Simulation summary

According to DFT (PBEsol), layered hexagonal (held flat) AlN with Li on 8.33% of the cation sites and Ti on 16.7% of the cation sites (stress-free, one quasi-random Al36Ti8Li4N48 cell) (remark: not checked against measurements) has a lattice constant a of 3.349 Å and a lattice constant c of 4.132 Å. According to r2SCAN+rVV10, magnesium-doped cubic rocksalt AlN (18.8% of cation sites) with a compensating nitrogen deficiency of 6.25% of the N sites (unstressed, disorder represented by a single Al₃₉Mg₉N₄₅ quasirandom cell) (remark: not checked against measurements) has a lattice constant a of 4.105 Å. At the DFT-LDA level, anatase TiO₂:Y,V (1 Y and 1 V at Ti sites, 16-formula-unit cell) (most favorable arrangement found, P1 symmetry, no external stress, a ≤ b in the ideal anatase frame) (remark: not checked against measurements) shows a lattice constant a of 3.748 Å, a lattice constant b of 3.755 Å, a lattice constant c of 9.658 Å, a volume per formula unit of 33.98 Å³ and a largest deviation of a cell angle from 90° of 0.8 degrees. At the r2SCAN+rVV10 level, In/Gd co-doped rocksalt AlN with 16.7% In and 16.7% Gd on the cation sites (unstressed, disorder represented by a single Al₃₂In₈Gd₈N₄₈ quasirandom cell) (remark: not checked against measurements) shows a lattice constant a of 4.390 Å. According to DFT-LDA, flat-held layered hexagonal ZnO containing Se substituents on 4.17% of anion sites (Zn₄₈O₄₆Se₂ supercell, cell shape and volume relaxed to zero stress) (remark: not checked against measurements) has a lattice constant a of 3.387 Å and a lattice constant c of 4.537 Å. At the DFT-LDA level, layered hexagonal (held flat) Al0.75Sc0.25N with Si on 8.33% of the cation sites and C on 8.33% of the anion sites (stress-free, one quasi-random Al32Sc12Si4C4N44 cell) (remark: not checked against measurements) shows a lattice constant a of 3.362 Å and a lattice constant c of 4.242 Å. According to r2SCAN+rVV10, beryllium and zirconium co-doped GaN, hexagonal BN-like polymorph with planarity enforced, 25% and 25% of cation sites respectively (unstressed, disorder represented by a single Ga₂₄Be₁₂Zr₁₂N₄₈ quasirandom cell) (remark: not checked against measurements) has a lattice constant a of 3.315 Å and a lattice constant c of 4.741 Å. According to DFT (PBEsol), Li/Hf co-doped rocksalt GaN with 8.33% Li and 16.7% Hf on the cation sites (unstressed, disorder represented by a single Ga₃₆Hf₈Li₄N₄₈ quasirandom cell) (remark: not checked against measurements) has a lattice constant a of 4.305 Å. At the r2SCAN meta-GGA level, polar o-ZrO₂ with 12.5% of the cations replaced by Ga and 3.12% of the O sites left vacant as compensation ((111) layer biaxially strained by 0%, one Zr₂₈Ga₄O₆₂ quasirandom cell, no configurational averaging) (remark: not checked against measurements; the polar phase is strongly distorted) shows a lattice constant a of 5.281 Å, a lattice constant b of 5.038 Å and a lattice constant c of 5.111 Å. According to r2SCAN+rVV10, magnesium and zirconium co-doped GaN, hexagonal BN-like polymorph with planarity enforced, 16.7% and 16.7% of cation sites respectively (in-plane cell vectors of the wurtzite phase's (0001) plane scaled by 0% biaxial strain, one special quasi-random Ga₃₂Mg₈Zr₈N₄₈ cell) (remark: not checked against measurements) has a lattice constant a of 3.287 Å and a lattice constant c of 4.896 Å. According to DFT-LDA, zb-GaN:Be,Si with Be on 8.33% and Si on 8.33% of cation sites (unstressed, disorder represented by a single Ga₄₀Be₄Si₄N₄₈ quasirandom cell) (remark: not checked against measurements) has a lattice constant a of 4.388 Å. At the DFT-LDA level, rock salt Zn0.67Mg0.33O with La on 8.33% of the cation sites and compensating vacancies on 4.17% of the cation sites (stress-free, one quasi-random Zn26Mg16La4O48 cell) (remark: not checked against measurements) shows a lattice constant a of 4.303 Å. According to DFT (PBEsol), rutile TiO2 with 2 Al for Ti and 1 O vacancy in 8 formula units (lowest arrangement found, (110) film strained 50% of the way to the lattice of MoO2, space group Cm, the ideal rutile cell's axes a ≤ b) (remark: not checked against measurements; the film keeps a shear from its dopants' order) has a lattice constant a of 4.638 Å, a lattice constant b of 4.638 Å and a lattice constant c of 2.861 Å. At the DFT-LDA level, Mg/Si co-doped rocksalt Al₀.₇₅Sc₀.₂₅N with 8.33% Mg and 8.33% Si on the cation sites (unstressed, disorder represented by a single Al₂₈Sc₁₂Si₄Mg₄N₄₈ quasirandom cell) (remark: not checked against measurements) shows a lattice constant a of 4.143 Å. According to DFT-LDA, Al₀.₇₅Sc₀.₂₅N:Hf,C (rock salt, Hf cation fraction 4.17%, C anion fraction 4.17%) (unstressed, disorder represented by a single Al₃₄Sc₁₂Hf₂C₂N₄₆ quasirandom cell) (remark: not checked against measurements) has a lattice constant a of 4.172 Å. According to DFT-LDA, lithium and boron co-doped ZnO, hexagonal BN-like polymorph with planarity enforced, 8.33% and 8.33% of cation sites respectively (unstressed, disorder represented by a single Zn₄₀Li₄B₄O₄₈ quasirandom cell) (remark: not checked against measurements) has a lattice constant a of 3.319 Å and a lattice constant c of 4.417 Å. According to DFT (PBEsol), strontium and hafnium co-doped GaN, hexagonal BN-like polymorph with planarity enforced, 12.5% and 12.5% of cation sites respectively (unstressed, disorder represented by a single Ga₃₆Sr₆Hf₆N₄₈ quasirandom cell) (remark: not checked against measurements) has a lattice constant a of 3.481 Å and a lattice constant c of 4.758 Å. At the r2SCAN+rVV10 level, zb-GaN:Mg,Ta with Mg on 16.7% and Ta on 8.33% of cation sites (unstressed, disorder represented by a single Ga₃₆Mg₈Ta₄N₄₈ quasirandom cell) (remark: not checked against measurements) shows a lattice constant a of 4.555 Å. According to r2SCAN meta-GGA, layered hexagonal (held flat) ZnO with Cd on 25% of the cation sites (clamped to the wurtzite phase's (0001) plane at +3% biaxial strain, one quasi-random Zn36Cd12O48 cell) (remark: not checked against measurements) has a lattice constant a of 3.430 Å and a lattice constant c of 4.750 Å. According to DFT-LDA, Be/Ge co-doped rocksalt AlN with 25% Be and 25% Ge on the cation sites (unstressed, disorder represented by a single Al₂₄Be₁₂Ge₁₂N₄₈ quasirandom cell) (remark: not checked against measurements) has a lattice constant a of 4.019 Å. According to DFT (PBEsol), layered hexagonal phase of ZnO with germanium on 2.08% of the cation sites and a compensating cation-vacancy concentration of 2.08% of those sites, constrained to stay flat (unstressed, disorder represented by a single Zn₄₆GeO₄₈ quasirandom cell) (remark: not checked against measurements) has a lattice constant a of 3.412 Å and a lattice constant c of 4.476 Å. According to HSE06 hybrid DFT, polar orthorhombic (Pca21) ZrO2 with Zn on 6.25% of the cation sites and W on 6.25% of the cation sites (stress-free, one quasi-random Zr28Zn2W2O64 cell) (remark: not checked against measurements) has a lattice constant a of 5.297 Å, a lattice constant b of 5.038 Å and a lattice constant c of 5.078 Å. According to r2SCAN+rVV10, Sr-doped rocksalt Zn₀.₆₇Mg₀.₃₃O with 4.17% of the cation sites substituted (unstressed, disorder represented by a single Zn₃₀Mg₁₆Sr₂O₄₈ quasirandom cell) (remark: not checked against measurements) has a lattice constant a of 4.280 Å. According to r2SCAN+rVV10, zinc blende AlN with Zn on 4.17% of the cation sites and Sn on 4.17% of the cation sites (stress-free, one quasi-random Al44Zn2Sn2N48 cell) (remark: not checked against measurements) has a lattice constant a of 4.397 Å.